Computed values

TaN in P-6m2, Ar migration by the interstitial mechanism, at rest Ar takes a site of N and pushes that atom out, in the slowest direction, within the (001) plane by r²SCAN+rVV10 + harmonic transition-state theory on rescaled r²SCAN geometries and vibrations (remark: not checked against measurements; the small cell strains the interstitial, raising its energy; a lower, broken-up form of the interstitial isn't counted; the small cell strains the saddle, raising its energy; a lower path may have been missed; most of the impurity would be trapped at vacancies, so a measured diffusivity would be lower; reaching this path from the most stable site may cost more) => log₁₀[D(100 °C)/(m² s⁻¹)] -50.5, log₁₀[D(400 °C)/(m² s⁻¹)] -31.0, log₁₀[D(800 °C)/(m² s⁻¹)] -22.0, activation energy for diffusion from the Arrhenius slope at 400 °C 3.23 eV, log10 D0 (D0 in m²/s, T = 400 °C) -6.8